formula, space group, case, functional, remark, result
β-Ga2O3, C2/m, "Nb on Ga's site, charge +1, spin 1/2, on the Ga site with 6 O at a mean 2.00 Å, about Cs symmetry, nucleus: O with 2 Ga at 1.88 Å and 1 Nb at 1.97 Å, 1.97 Å from the atom with the most spin", r2SCAN on HSE06 geometries, in a test radical the isotropic part was over 25% off the all-electron value, Fermi contact hyperfine coupling a_iso of ¹⁷O 2.97 MHz; uniaxial hyperfine constant b of the oxygen-17 nucleus (A∥ = a + 2b) 1.12 MHz
HfZrO4 (HZO), Pc, "carbon-carbon pair (C_O–C_O), polar orthorhombic phase, Hf and Zr in alternate (001) planes, charge +1, spin 1/2, on the O site with 2 Hf and 2 Zr at a mean 2.19 Å and the O site with 2 Hf and 2 Zr at a mean 2.19 Å, about C1 symmetry, nucleus: O with 2 Hf at 2.11 to 2.24 Å and 2 Zr at 2.12 to 2.37 Å, 3.5 Å from the atom with the most spin", DD-PBE0 on HSE06 geometries, this charge is never the stable one, Fermi contact hyperfine coupling a_iso of ¹⁷O -11.8 MHz; uniaxial hyperfine constant b of the oxygen-17 nucleus (A∥ = a + 2b) -3.45 MHz; ¹⁷O C_Q -1.21 MHz; atomic spin population (Voronoi partitioning) 0.027 electrons
monoclinic zirconium dioxide, P21/c, "hafnium-fluorine pair (Hf_Zr–F_O), charge 0, spin 1/2, on the O site with 3 Zr at a mean 2.09 Å, about C1 symmetry, nucleus: O with 4 Zr at 2.14 to 2.28 Å, 2.21 Å from the atom with the most spin", DD-PBE0 on HSE06 geometries, -, Fermi contact hyperfine coupling a_iso of ¹⁷O 1.33 MHz; uniaxial hyperfine constant b of the oxygen-17 nucleus (A∥ = a + 2b) -6.03 MHz; ¹⁷O C_Q -0.47 MHz; atomic spin population (Voronoi partitioning) 0.070 electrons
bixbyite yttria, -, "hydrogen-nitrogen pair (H_i–N_O), charge +1, spin 1/2, about C1 symmetry, nucleus: O with 4 Y at 2.19 to 2.31 Å, 4.55 Å from the atom with the most spin", HSE06, this charge is never the stable one, Fermi contact hyperfine coupling a_iso of ¹⁷O -4.28 MHz; uniaxial hyperfine constant b of the oxygen-17 nucleus (A∥ = a + 2b) -4.29 MHz; ¹⁷O C_Q -0.83 MHz; η 0.39; atomic spin population (Voronoi partitioning) 0.025 electrons; net s-electron spin within the atom's projector augmented-wave sphere 0.001 electrons
α-aluminum oxide, -, "silicon-calcium pair (Si_Al–Ca_Al), charge +1, spin 1/2, about C1 symmetry, nucleus: O with 4 Al at 1.87 to 2.18 Å and 1 O at 2.12 Å, with the most spin", DD-PBE0 on HSE06 geometries, -, Fermi contact hyperfine coupling a_iso of ¹⁷O -66.6 MHz; uniaxial hyperfine constant b of the oxygen-17 nucleus (A∥ = a + 2b) -84.8 MHz; ¹⁷O C_Q -8.89 MHz; atomic spin population (Voronoi partitioning) 0.514 electrons
antiferrodistortive STO, -, "molybdenum substituting for titanium, charge +1, spin 1/2, about C1 symmetry, nucleus: O with 1 Ti at 1.91 Å, 1 Mo at 2.02 Å and 2 Sr at 2.71 to 2.74 Å, 2.02 Å from the atom with the most spin", HSE06, some of the distortion may be the host's own, Fermi contact hyperfine coupling a_iso of ¹⁷O 1.82 MHz; uniaxial hyperfine constant b of the oxygen-17 nucleus (A∥ = a + 2b) -4.56 MHz; ¹⁷O C_Q -1.81 MHz; η 0.21; atomic spin population (Voronoi partitioning) 0.038 electrons; p-projected spin magnetization within the atom's PAW sphere 0.013 electrons
α-quartz SiO2, P3221, "C on Si's site next to Zr on Si's site, charge +1, spin 1/2, about C1 symmetry, nucleus: O with 1 C at 1.30 Å and 1 Si at 1.69 Å, 2.74 Å from the atom with the most spin", r2SCAN on HSE06 geometries, in a test radical the isotropic part was over 25% off the all-electron value, Fermi contact hyperfine coupling a_iso of ¹⁷O -10.9 MHz; uniaxial hyperfine constant b of the oxygen-17 nucleus (A∥ = a + 2b) -2.67 MHz
ZrSiO4, I41/amd, "La on Zr's site next to a vacancy of O, charge -2, spin 1/2, about Cs symmetry, nucleus: O with 1 Si at 1.62 Å, 1 Zr at 2.10 Å and 1 La at 2.47 Å, 5.19 Å from the atom with the most spin, mean of 2 alike", DD-PBE0 on HSE06 geometries, -, Fermi contact hyperfine coupling a_iso of ¹⁷O -6.50 MHz; uniaxial hyperfine constant b of the oxygen-17 nucleus (A∥ = a + 2b) -1.35 MHz; ¹⁷O C_Q -3.81 MHz; atomic spin population (Voronoi partitioning) 0.019 electrons
monoclinic hafnia, -, "tantalum-lanthanum pair (Ta_Hf–La_Hf), charge -1, spin 1/2, about C1 symmetry, nucleus: O with 3 Hf at 2.07 to 2.34 Å, 1 Ta at 2.25 Å and 1 O at 2.38 Å, 2.25 Å from the atom with the most spin", DD-PBE0 on HSE06 geometries, -, Fermi contact hyperfine coupling a_iso of ¹⁷O 0.11 MHz; uniaxial hyperfine constant b of the oxygen-17 nucleus (A∥ = a + 2b) -3.53 MHz; atomic spin population (Voronoi partitioning) 0.037 electrons
HfSiO4 (hafnium orthosilicate), I41/amd, "nickel substituting for hafnium, charge -2, spin 1, about C2v symmetry, nucleus: O with 1 Si at 1.61 Å, 1 Hf at 2.16 Å and 1 Ni at 2.20 Å, 2.2 Å from the atom with the most spin, mean of 2 alike", PBEsol on HSE06 geometries, -, Fermi contact hyperfine coupling a_iso of ¹⁷O -17.9 MHz; uniaxial hyperfine constant b of the oxygen-17 nucleus (A∥ = a + 2b) -3.02 MHz; atomic spin population (Voronoi partitioning) 0.031 electrons
rutile stannic oxide, -, "niobium-gallium pair (Nb_Sn–Ga_Sn), charge +1, spin 1/2, about Cs symmetry, nucleus: O with 1 Ga at 1.96 Å and 2 Sn at 2.09 to 2.10 Å, 2.78 Å from the atom with the most spin, mean of 2 alike", PBEsol on HSE06 geometries, -, Fermi contact hyperfine coupling a_iso of ¹⁷O -1.68 MHz; uniaxial hyperfine constant b of the oxygen-17 nucleus (A∥ = a + 2b) -8.07 MHz; ¹⁷O C_Q 5.99 MHz; atomic spin population (Voronoi partitioning) 0.051 electrons
alpha-quartz germania, P3121, "hafnium-hafnium pair (Hf_Ge–Hf_Ge), charge +1, spin 1/2, about C1 symmetry, nucleus: O with 1 Ge at 1.73 Å and 1 Hf at 1.92 Å, 2.68 Å from the atom with the most spin", HSE06, "a lower, rearranged state exists", Fermi contact hyperfine coupling a_iso of ¹⁷O -3.51 MHz; uniaxial hyperfine constant b of the oxygen-17 nucleus (A∥ = a + 2b) -6.59 MHz; ¹⁷O C_Q -4.79 MHz; η 0.29; atomic spin population (Voronoi partitioning) 0.035 electrons; net s-electron spin within the atom's projector augmented-wave sphere 0.001 electrons